Simulation summary

PBEsol predicts that Sc3In3Ga2N8 (space group P2/m) (+2.4% biaxial strain in the (010) plane) has an energy relative to the unstrained cell of 15.48 meV/atom and a mean in-plane stress, positive in tension of 8.827 GPa.
r2SCAN gives tantalum diarsenide (space group P6₂22) a formation energy of -0.1 eV per atom.
HSE06 gives the yttrium rhodium nickel boride YRh₂NiB (space group P4/mmm) (remark: without LO-TO splitting) a highest zone-center phonon of 501 cm⁻¹.
HSE06+D3 predicts that CaMgAsI (space group R3̄m) (on the lattice of CaMgSbI) has a computed smallest direct gap of 2.729 eV.